compound; symmetry; functional; remark; result
Al3 Cd2 In1 O8; R-3m; DFT (PBEsol); -; "hole mass (harmonic mean over directions) 1.753 m_e; shear modulus (Hill average) 66.34 GPa; Young's modulus (Hill average) 175.8 GPa; highest zone-centre vibration of the computed cell 696.7 cm⁻¹; energy of mixing from CdAl2O4 and CdIn2O4 in the Fd-3m structure 18.11 meV/atom; Poisson's ratio (Hill average) 0.325"
As1 F5 K1 O1 Rb1; Imm2; HSE06 hybrid DFT; doubtful; hole mass (harmonic mean over directions) 4.007 m_e
CdPb4Te5; I4/mmm; r2SCAN meta-GGA; doubtful; hole mass (harmonic mean over directions) 0.170 m_e
Cs1 F6 Fe1; R-3m; PBEsol+SOC; doubtful; hole mass (harmonic mean over directions) 6.186 m_e
Cd1 Cl6 Sn1; R-3; TM; doubtful; hole mass (harmonic mean over directions) 2.862 m_e
Al1 Na1 O4 Zr1; I-4; TM; -; hole mass (harmonic mean over directions) 3.378 m_e
Ca2SnSe3; P-3m1; optB88-vdW; -; hole mass (harmonic mean over directions) 0.328 m_e
Ca1 Sn2 Sr1 Te4; P2/m; r2SCAN meta-GGA; -; hole mass (harmonic mean over directions) 0.278 m_e
Be1 Mn3 S4; Cm; HSEsol; doubtful; hole mass (harmonic mean over directions) 1.480 m_e
RbK2TlBr4; P2/m; WC; doubtful; hole mass (harmonic mean over directions) 1.671 m_e
Ag1 Ca2 Cl6 Li1; R3; DFT (PBEsol); doubtful; hole mass (harmonic mean over directions) 3.484 m_e
K2YO6I; Fm-3m; DFT (PBEsol); doubtful; hole mass (harmonic mean over directions) 1.744 m_e